Calculated properties

formula, space group, functional, result
LiYHf2N4, Cmcm, DFT (r2SCAN), hole mass parallel to the c-axis 0.41 m0; hole effective mass along the b axis 2.8 m0; hole effective mass along a 3.5 m0
CsRbV2Br8, R-3, r²SCAN+U+rVV10, ab-plane hole mass 9.0 m0; hole mass parallel to the c-axis 6.9 m0
Pb2VF8, C2/m, r²SCAN+U, hole effective mass along the b axis 4.8 m0; hole mass 27° off the ab-plane normal 6.8 m0; hole mass 6° off [10−1] 32 m0
Bi2YO4At, P4/mmm, DFT (r2SCAN), ab-plane hole mass 0.34 m0